Simulation summary

Calculations on a cobalt substitutional on hafnium in 1T-hafnium(IV) sulfide with r2SCAN+rVV10 with HSE06 band edges (remark: this method missed its lab check) yield a highest stable charge of 0.00 e.